Calculated properties

Within r²SCAN on HSE06 geometries, Mn on Ti's site in rutile TiO2 in P42/mnm (charge 0, spin 3/2, about D2h symmetry, nucleus: Ti with 6 O at 1.92 to 2.00 Å, 3.56 Å from the atom with the most spin, mean of 4 alike) (remark: hardly checked against measurements for such a metal; in a test radical the isotropic part was over 25% off the all-electron value) is found to have an isotropic ⁴⁷Ti hyperfine coupling a of -0.47 MHz and an axial ⁴⁷Ti hyperfine coupling b (A∥ = a + 2b) of -0.13 MHz.

Within DD-PBE0 on HSE06 geometries, Ag on Ti's site in tetragonal SrTiO3 in I4/mcm (charge 0, spin 1/2, about C1 symmetry, nucleus: Ti with 6 O at 1.87 to 2.05 Å, 3.96 Å from the atom with the most spin, mean of 2 alike) (remark: hardly checked against measurements for such a metal; this charge is never the stable one; some of the distortion may be the host's own) is found to have an isotropic ⁴⁷Ti hyperfine coupling a of -11.5 MHz and an axial ⁴⁷Ti hyperfine coupling b (A∥ = a + 2b) of -2.52 MHz.